Calculated properties

[DFT (r2SCAN)] Hf4O in R-3, rhombohedral, neutral O vacancy (V_O) (site 2 of 2), 30-site supercell: mean radial shift ⟨Δr⟩ of the defect's first neighbours (negative if inward) = -0.010 Å, largest displacement of a host atom = 0.049 Å
[DFT (r2SCAN)] Hf3Ge2 in P4/mbm, tetragonal, substitutional Sb impurity at the Hf site (Sb_Hf) (4-fold site), site fraction 1/18: energy of substitution = 2.61 eV
[DFT (PBEsol)] BaPd2SnSb in P-1, triclinic, substitutional Ca impurity at the Ba site (Ca_Ba), site fraction 1/6: unit-cell parameter a = 4.639 Å, cell parameter along the b axis = 4.643 Å, unit cell dimension c = 10.80 Å, average nearest-neighbor distance at the 18-coordinate dopant site = 3.583 Å, relative change in mean atomic volume = -1.273 %
[hybrid DFT (HSE06)] ordered InP0.8Sb0.2 (010) in Cm, monoclinic, d_slab = 6.4 Å: calculated E_gap = 1.09 eV